DFT results

ferroelectric orthorhombic ZrO2, Cu interstitial defect, μi = μi(pure element) for every species
functional: rev-vdW-DF2 with HSE06 band edges
remark: a lower state may be missing; not checked against measurements
formation energy with Fermi level in mid gap: 3.03 eV
most stable charge with Fermi level in mid gap: 1 e

SiCl3(a) → SiCl2(a) + Cl(a) on the Si-terminated (112) face of the tetragonal polymorph of MoSi2
functional: harmonic transition-state theory on optB88-vdW//rev-vdW-DF2
remark: the same calculation in rev-vdW-DF2 missed its lab check on barriers
log10 of the forward rate constant in s⁻¹ (200 °C): 8.8
log10 of the forward rate constant in s⁻¹ (300 °C): 9.5
log10 of the forward rate constant in s⁻¹ (400 °C): 9.9
log10 of the backward rate constant in s⁻¹ (300 °C, per site at unit coverages): 7.1

a free-standing (110) film of 3 cation layers cut from polar orthorhombic (Pca21) HfO2, polar axis c, bare
functional: HSE06 on r2SCAN+rVV10 geometries
remark: not checked against measurements; it may have no barrier to the lower form; only metastable
surface energy (mean of both faces): 1.88 J/m²
energy relative to the bulk monoclinic (P21/c) phase: 1496.9 meV per cation
magnitude of the difference between its faces' vacuum levels: 0.02 eV

Si(100)-(2×1), with one H on each dimer atom, Hf atom (in C13H17HfO; bonded to O and 10 C, and to Si of the surface) of the adsorbed product of the step Si-H* + Hf(MeCp)2Me(OMe) → Si-Hf(MeCp)2(OMe)* + CH4, coverage 0.85 per nm²
functional: HSE06 ΔSCF on r2SCAN+rVV10 geometries
remark: its lab check passed, but had no case like this; its calibration, in a metal, may not carry over; the product may have lower forms; less sure for a transition metal in a compound
core-level Hf 4f7/2 binding energy (from the vacuum level of the adsorbate-free surface, calibrated to one measured line): 20.35 eV